Calculated properties

When a freestanding [100]-oriented nanowire, 0.63 nm in diameter, of Al$_3$Os$_2$ (space group I4/mmm, no. 139) (7-atom Al$_4$Os$_3$ repeat unit, axial transport at 300 K) is calculated with PBEsol on rescaled r2SCAN geometries (remark: not checked against measurements; functionals differ widely on its moments), the ballistic conductance at E − E$_F$ = -0.2 eV is 6.50 G₀, the ballistic conductance at E − E$_F$ = -0.1 eV is 5.31 G₀, the ballistic conductance at E − E$_F$ = +0.1 eV is 3.94 G₀ and the ballistic conductance at E − E$_F$ = +0.2 eV is 3.96 G₀.